r2SCAN+rVV10 gives layered hexagonal GaN doped with 33.3 cat% Sc, held flat (relaxed lattice parameters and positions (zero stress), one Ga32Sc16N48 SQS, no configurational averaging) a unit-cell volume per cation site of 23.41 Å³ and a ratio of the c to the a lattice parameter of 1.316.
HSE06-D3(BJ)//r2SCAN+rVV10 predicts that the reaction Si2H6(g) → SiH3* + SiH3* (dissociative adsorption) at the two atoms of one dimer (bare Si and bare Si) on otherwise H-covered Si(001)-2×1, with one Sn atom in the nearest like top site that isn't bonded to the site (2.36 nm² cell) (remark: not checked against measurements) has an energy of adsorption before reaction, with negative values for bound states of -0.66 eV and a reaction energy ΔE, separated reactants → product of -2.89 eV.
ωB97M(2)//PBE0-D3(BJ) gives the gas-phase reaction PH2I → PH + HI (remark: not checked against measurements; the products need a change of spin) a ΔH^‡(298 K), single step of 283.8 kJ mol⁻¹.
DFT-PBEsol gives Al self-diffusion along the Σ5 (001) twist grain boundary in fcc Al (remark: the same calculation in r2SCAN missed its lab check) a vacancy formation energy of Al of 0.50 eV and an energy of formation of an Al self-interstitial of 0.98 eV.
HSE06 (relaxed in HSE06) + transition-state theory with r2SCAN prefactors predicts that amorphous In2O3 with an O vacancy (number of atoms: 180, sample index: 2) (remark: a learned potential made the glass; not checked against measurements; corrected for the glass's own relaxation) has a lg(D / cm² s⁻¹) at 100 °C for q = +2 of -14.5, a lg(D / cm² s⁻¹) at 200 °C for q = +2 of -11.8, a lg(D / cm² s⁻¹) at 300 °C for q = +2 of -10.0 and a lg(D / cm² s⁻¹) at 400 °C for q = +2 of -8.8.
rev-vdW-DF2 predicts that pseudomorphic Ta on bare c-TaN(100) (remark: the same calculation in r2SCAN+rVV10 missed its lab check on wetting; depends on the slab's thickness, as the crystal is unstable; a soft, vacancy-free slab, unlike the real crystal; the slab's layers can slide, which moves energies by 0.2 eV) has a formation energy per atom of monolayer 1 relative to the unstrained bulk metal (negative = wetting) of 0.64 eV, an energy cost per atom of growing monolayer 2 from strain-free bulk metal of -0.11 eV, an energy per unit area to cover the bare substrate with one monolayer taken from the bulk metal of 1.07 J/m2 and an E_b(1 ML) = (E_slab + N E_atom − E_ML/slab)/N of 7.62 eV.
scalar-relativistic r2SCAN gives an isolated pair of neutral Ca and Cs atoms (lowest electronic state found, spin-unrestricted) (remark: spin-contaminated, so the true ground state's may differ) a N_α − N_β at R = 0.3 Å of 1.
DFT (r2SCAN) predicts that a Ga atom (bonded to 4 O; 2.42 Å from the defect) at interstitial H (charge -1; as a hydroxyl; nearest metals Ga at 2.4 Å, Zn at 2.6 Å, In at 2.7 Å, In at 2.7 Å and Zn at 3.0 Å) in amorphous indium gallium zinc oxide with an atomic ratio of In:Ga:Zn = 1:3:6 (remark: such values missed their lab check; a learned potential made the glass; metals trap two of the electrons, and in HSE06 such forms are almost never as stable as charge +1) has a ⁷¹Ga quadrupole coupling constant (C_Q) of 19.8 MHz and an EFG asymmetry parameter η of 0.40.
RPBE gives the (10-10) surface of ruthenium (remark: the program warned about an electronic state; the slab's magnetism may be an artefact) a work function φ of 4.6 eV.
HSE06 on r2SCAN+rVV10 geometries predicts that polar orthorhombic (Pca21) Hf0.5Zr0.5O2 with Sm on 18.8% of the cation sites and compensating vacancies on 4.69% of the O sites (stress-free, one quasi-random Hf13Zr13Sm6O61 cell, uniform polarization reversal through the tetragonal structure) (remark: not checked against measurements; the polar phase is strongly distorted; a more distorted form of the stress-free polar phase is lower; the tetragonal structure is distorted; the reversed state isn't stable) has a barrier to reach the tetragonal phase of 4.4 meV per formula unit.
r2SCAN+rVV10 predicts that the band of the antisymmetric Hf-O stretch of O bonded to three Hf (mixed with the antisymmetric Hf-O stretch of O bonded to two Hf; one mode per cell) at the reacting site after the step O-H* + O-HfCl3* → (O)2HfCl2* + HCl (earlier: HfCl4 binds at O-H and loses Cl as HCl) on hydroxylated monoclinic HfO2(-111), with 2.3 terminal OH and 2.3 bridging OH per nm² (1.3 nm² cell) (remark: such values missed their lab check in r2SCAN+rVV10; the product may have lower forms; less sure, as it couples to atoms that were held) has a vibrational frequency in the harmonic approximation of 718 cm-1 and a harmonic wavenumber with deuterium substituted for hydrogen of 718 cm-1.
PBEsol with a finer k-mesh on r2SCAN+rVV10 geometries predicts that the SrRuO3(001)/wz-AlN(0001)/SrRuO3(001) heterostructure in short circuit with RuO2 electrode termination at both interfaces (8 cation planes thick, cubic perovskite SrRuO3 strained to fit the film, single domain) (remark: the same calculation in r2SCAN+rVV10 missed its lab check; an electrode reconstructed; an interface reacted; sensitive to spin; includes any change in the interface's bonding) has a Δφ_Bn on switching P from pointing toward the electrode to pointing away from it of 0.75 eV.
DFT (r2SCAN) predicts that calcium-doped tetragonal ZrO2 (space group P42/nmc) with Ca on 3.12% of its cation sites and compensating vacancies on 1.56% of its O sites (relaxed lattice parameters and positions (zero stress), one Zr31CaO63 SQS, no configurational averaging) (remark: the same calculation in r2SCAN+rVV10 missed its lab check) has a mean static dielectric constant at fixed strain of 52.8, a smallest principal static relative permittivity, strain-clamped of 19.7, an intermediate principal value of the clamped static dielectric tensor of 65.9 and a largest principal static ε_r at constant strain of 72.7.
r2SCAN with HSE06 band edges predicts that Re on Ge's site in GeSi3 (P-4m2) (an ordered alloy) (remark: such peaks were too low in GaN; this method missed its lab check on levels) has an emission peak energy for radiative electron capture in charge state 0 of 0.50 eV.
PBEsol + defect scattering theory gives Co on Si's site in RuSi (Pm-3m) (remark: not checked against measurements; may not be converged with the cell's size; the functionals differ widely) a residual resistivity per atomic percent in the dilute limit of 18.4 μΩ cm per at.%.
ωB97M-V//ωB97X-D3(BJ) gives the dissociation of gaseous FeI2(CO)4 into FeI2(CO)3 and CO (remark: not checked against measurements; a ground state's spin is unsure) a 0 K bond dissociation energy of 1.05 eV.
HSEsol gives the Mg-H pair (Mg_Al–H_i) in 2H-aluminium nitride (most stable configuration of each charge state) (remark: not checked against measurements) a lowest eigenvalue of the elastic dipole tensor in charge state +1, with the Fermi level at the VBM (positive for lattice expansion) of 6.1 eV, a median eigenvalue of P_ij for q = +1 and E_F = E_v (positive = lattice expansion) of 10.1 eV and a largest elastic dipole eigenvalue at charge +1, Fermi energy at the valence-band maximum (positive if the lattice expands) of 12.1 eV.
ωB97M-V/SMD//B3LYP-D4 gives the intermediate in the aqueous cleavage of the Sn-O bond of Sn(CH3)(OH)2-OSn(OH)2CH3 (a cluster model of a tin-oxo resist) by acetic acid (3 further explicit waters, etchant at 1 mol/L, a path on which the metal first binds the new group; at this point: with the bond whole and a new group other than water on the metal) a Wiberg bond order (WBO) of the tin–oxygen bond to the leaving group of 0.34, an intrinsic atomic orbital (IAO) charge on the Sn center of 1.83 e and an intrinsic atomic orbital (IAO) charge of the departing oxygen of -0.86 e.
rev-vdW-DF2 predicts that the reaction Rh(hfac)(CO)2* + O* → Rh(CO)2* + CF3C(O)2CHC(CF3)O* on Rh(111) (hfac: hexafluoroacetylacetonate) (remark: this method puts whole depositions too far uphill) has a surface reaction energy ΔE, each adsorbate in its own cell of 0.94 eV.
RPBE + defect scattering theory gives interstitial F (F_i) in cubic molybdenum (Mo) (Im-3m) a residual resistivity per atomic percent in the dilute limit of 8.00 μΩ cm per at.%.
LAK on r2SCAN geometries gives GaAs (F-43m) with Si on 3.7% of the Ga sites (8.1×10²⁰ cm⁻³) (periodic array of neutral dopants, at the undoped r2SCAN lattice, no spin-orbit coupling) (remark: not checked against measurements; the sampled k-points may miss some valleys) a Fermi level position above the CBM (pristine host, same electron density, compensating jellium) of 0.617 eV.
r2SCAN+rVV10 gives a surface Ir atom (bonded to 9 Ir, and to Br of the adsorbate; 1.2 Å below the adsorbate-free surface's top heavy atom) beside intact adsorbed Br2 on (2×2) phase of fcc-site O on Ir(111) at 1/4 ML coverage (coverage = 0.98/nm2) (remark: at best metastable, as a reacted form is lower) a shortest Ir–Ir bond of 2.70 angstrom, a largest bonded Ir–Ir distance of 2.75 angstrom and a surface–adsorbate Ir–Br bond length of 2.45 angstrom.
DFT (r2SCAN) gives a free-standing 0.98 nm thick (100) film of cubic PtAl (P2_13) (8 layers of atoms, each face ending in aluminum and platinum, cut 0.92 Å above the Al/Pt layer beneath) a density of states at the Fermi level of 0.297 states/(eV atom).
transition-state theory on rev-vdW-DF2//r2SCAN+rVV10 gives W(CO)6 adsorbed on pristine W(110) (surface cell area 1.13 nm²) (remark: this method missed its lab check on desorption; the adsorbed molecule has a nearly broken bond) an Arrhenius activation energy of molecular desorption at 250 °C of 4.82 eV, a base-10 logarithm of the rate constant for desorption of the intact molecule in s⁻¹ at 150 °C of -37.5, a base-10 logarithm of the rate constant for desorption of the intact molecule in s⁻¹ at 250 °C of -26.5, a base-10 logarithm of the rate constant for desorption of the intact molecule in s⁻¹ at 350 °C of -19.1 and a base-10 logarithm of the rate constant for desorption of the intact molecule in s⁻¹ at 450 °C of -13.7.
PBEsol ΔSCF on r2SCAN+rVV10 geometries predicts that a Hf atom (in C3H9HfNO; bonded to O and N, and to 2 O of the surface) of the adsorbed product of the step (O)2Hf(NEtMe)2* + H2O → (O)2Hf(NEtMe)(OH)* + HNEtMe (earlier: Hf(NEtMe)4 binds at O-H and loses NEtMe as HNEtMe, then the grafted group loses NEtMe as HNEtMe to another O-H) on a-SiO2 with OH coverage of 4.1 nm⁻² (coverage = 0.69/nm2) (remark: its lab check passed, but had no case like this; one small patch, and a learned potential made the glass; the surface is metastable, as it has a lower form; its calibration, in a metal, may not carry over; the product may have lower forms; less sure for a transition metal in a compound) has a Hf 4f7/2 core-level binding energy (CLBE, from the surface's pre-adsorption vacuum level, aligned to one measured peak) of 21.77 eV.
DD-PBE0 on HSE06 geometries gives a missing Ge atom (VGe) in zinc-blende Si0.5Ge0.5 (F-43m) (an ordered alloy, charge -3, spin 1/2, about C2v symmetry, nucleus: Si with 4 Ge at 2.41 to 2.46 Å, 4.39 Å from the atom with the most spin, mean of 2 alike) (remark: a lower, rearranged state exists; the state is in doubt; the isotropic part lacks core polarization) a ²⁹Si a_iso of -35.8 MHz and an axial spin-dipolar term b of the ²⁹Si A-tensor (A∥ = a_iso + 2b) of -4.86 MHz.
hybrid DFT (HSE06) gives Hf0.5Zr0.5O2 (Pca2₁) doped with Ti at 3.12% of the cation sublattice (relaxed lattice parameters and positions (zero stress), one Zr16Hf15TiO64 SQS, no configurational averaging) (remark: not checked against measurements) a bulk modulus K (VRH) of 196 GPa and a G_VRH of 110 GPa.
DFT (r2SCAN) gives an O atom (bonded to 1 In, 1 Ga and 2 Zn; to 1 In and 2 Zn without the defect; 3.06 Å from the defect) at interstitial H (charge -1; as H on metal; nearest metals Zn at 1.7 Å, In at 1.8 Å, Zn at 2.8 Å, In at 2.8 Å and Ga at 2.9 Å) in amorphous InGaZnO4 (remark: such values missed their lab check; a learned potential made the glass; usually not the lowest form at this charge; the sign means little, as η is near 1) a C_Q(¹⁷O) of 2.60 MHz and an EFG asymmetry parameter η of 0.97.
scalar-relativistic r2SCAN gives an isolated neutral Ni–Tc atom pair (different orbitals for different spins, lowest state found) a N_α − N_β at R = 1.3 Å of 3, a N_α − N_β at R = 1.4 Å of 3, a N_α − N_β at R = 1.5 Å of 3, a N_α − N_β at R = 1.6 Å of 5, a N_α − N_β at R = 1.8 Å of 5 and a N_α − N_β at R = 2 Å of 5.
HSE06 (partly with r2SCAN force constants) + T-matrix gives interstitial O (O_i) in α-gallium mononitride (electrically neutral) (remark: not checked against measurements) a frequency of resonant phonon scattering of 2.4 THz.
ωB97X-D3(BJ) predicts that gaseous (CH2SiH3)2 (name: 1,4-disilabutane) has a length of the Si–H bond of 1.489 angstrom, a length of the C–Si bond of 1.875 angstrom, a length of the C–H bond of 1.104 angstrom and a separation between the carbon atoms of 1.541 angstrom.
r2SCAN+rVV10 predicts that an inhibitor layer of hexanethiol (bound by HexSH → C6H13S* + ½ H2) on pristine Cu(111) (surface cell area 1.48 nm²) (remark: this method missed its lab check on layers' densities and losses) has a reaction energy per added molecule from 0 to 0.7 per nm² of -1.84 eV, a reaction energy per added molecule from 0.7 to 1.3 per nm² of -1.85 eV, a reaction energy per added molecule from 1.3 to 2 per nm² of -1.94 eV, a reaction energy per added molecule from 2 to 2.7 per nm² of -1.59 eV, a reaction energy per added molecule from 2.7 to 3.4 per nm² of -1.72 eV and a reaction energy per added molecule from 3.4 to 4 per nm² of -1.79 eV.